Simulation summary

1. gaseous B(NH3), name: ammineboron: binary-encounter-Bethe (BEB) theory on Hartree-Fock orbitals with an ωB97M-V threshold (remark: not checked against measurements) total electron-impact ionization cross section Q_ion(8 eV) 0.706 Å², total electron-impact ionization cross section Q_ion(10 eV) 1.46 Å², total electron-impact ionization cross section Q_ion(12 eV) 2.23 Å², total electron-impact ionization cross section Q_ion(15 eV) 3.12 Å², total electron-impact ionization cross section Q_ion(20 eV) 4.10 Å², total electron-impact ionization cross section Q_ion(30 eV) 5.53 Å²
2. gaseous TaBr, name: tantalum monobromide: binary-encounter-Bethe (BEB) theory on Hartree-Fock orbitals with an ωB97M-V threshold (remark: not checked against measurements; its ionization threshold is unsure; Hartree-Fock's electronic state may differ from DFT's; a ground state's spin is unsure) total electron-impact ionization cross section Q_ion(8 eV) 0.0934 Å², total electron-impact ionization cross section Q_ion(10 eV) 0.669 Å², total electron-impact ionization cross section Q_ion(12 eV) 1.52 Å², total electron-impact ionization cross section Q_ion(15 eV) 3.35 Å², total electron-impact ionization cross section Q_ion(20 eV) 5.77 Å², total electron-impact ionization cross section Q_ion(30 eV) 8.23 Å²
3. gaseous Ag(CNMe), name: (methyl isocyanide)silver: binary-encounter-Bethe (BEB) theory on Hartree-Fock orbitals with an ωB97M-V threshold (remark: not checked against measurements; Hartree-Fock's electronic state may differ from DFT's) total electron-impact ionization cross section Q_ion(8 eV) 1.31 Å², total electron-impact ionization cross section Q_ion(10 eV) 2.08 Å², total electron-impact ionization cross section Q_ion(12 eV) 2.60 Å², total electron-impact ionization cross section Q_ion(15 eV) 3.58 Å², total electron-impact ionization cross section Q_ion(20 eV) 5.60 Å², total electron-impact ionization cross section Q_ion(30 eV) 8.60 Å²
4. gaseous NbBr4, name: niobium tetrabromide: binary-encounter-Bethe (BEB) theory on Hartree-Fock orbitals with an ωB97M-V threshold (remark: not checked against measurements; its ionization threshold is unsure; Hartree-Fock's electronic state may differ from DFT's) total electron-impact ionization cross section Q_ion(8 eV) 0.0138 Å², total electron-impact ionization cross section Q_ion(10 eV) 0.231 Å², total electron-impact ionization cross section Q_ion(12 eV) 0.571 Å², total electron-impact ionization cross section Q_ion(15 eV) 3.23 Å², total electron-impact ionization cross section Q_ion(20 eV) 8.37 Å², total electron-impact ionization cross section Q_ion(30 eV) 14.3 Å²
5. gaseous Hf(SH)3, name: tris(sulfanyl)hafnium: binary-encounter-Bethe (BEB) theory on Hartree-Fock orbitals with an ωB97M-V threshold (remark: not checked against measurements; Hartree-Fock's electronic state may differ from DFT's) total electron-impact ionization cross section Q_ion(8 eV) 0.105 Å², total electron-impact ionization cross section Q_ion(10 eV) 0.422 Å², total electron-impact ionization cross section Q_ion(12 eV) 1.38 Å², total electron-impact ionization cross section Q_ion(15 eV) 3.95 Å², total electron-impact ionization cross section Q_ion(20 eV) 8.16 Å², total electron-impact ionization cross section Q_ion(30 eV) 12.9 Å²
6. gaseous Al(C5Me5)Me, name: methyl(pentamethylcyclopentadienyl)aluminium: binary-encounter-Bethe (BEB) theory on Hartree-Fock orbitals with an ωB97M-V threshold (remark: not checked against measurements) total electron-impact ionization cross section Q_ion(8 eV) 0.953 Å², total electron-impact ionization cross section Q_ion(10 eV) 2.17 Å², total electron-impact ionization cross section Q_ion(12 eV) 3.53 Å², total electron-impact ionization cross section Q_ion(15 eV) 5.95 Å², total electron-impact ionization cross section Q_ion(20 eV) 12.3 Å², total electron-impact ionization cross section Q_ion(30 eV) 21.6 Å²
7. gaseous AlMePh, name: methyl(phenyl)aluminium: binary-encounter-Bethe (BEB) theory on Hartree-Fock orbitals with an ωB97M-V threshold (remark: not checked against measurements) total electron-impact ionization cross section Q_ion(8 eV) 0.308 Å², total electron-impact ionization cross section Q_ion(10 eV) 0.965 Å², total electron-impact ionization cross section Q_ion(12 eV) 2.15 Å², total electron-impact ionization cross section Q_ion(15 eV) 4.20 Å², total electron-impact ionization cross section Q_ion(20 eV) 8.30 Å², total electron-impact ionization cross section Q_ion(30 eV) 14.0 Å²
8. gaseous Ti(NEtMe)3, name: tris(ethylmethylamido)titanium: binary-encounter-Bethe (BEB) theory on Hartree-Fock orbitals with an ωB97M-V threshold (remark: not checked against measurements; Hartree-Fock's electronic state may differ from DFT's) total electron-impact ionization cross section Q_ion(8 eV) 0.385 Å², total electron-impact ionization cross section Q_ion(10 eV) 1.05 Å², total electron-impact ionization cross section Q_ion(12 eV) 2.14 Å², total electron-impact ionization cross section Q_ion(15 eV) 4.91 Å², total electron-impact ionization cross section Q_ion(20 eV) 12.1 Å², total electron-impact ionization cross section Q_ion(30 eV) 23.1 Å²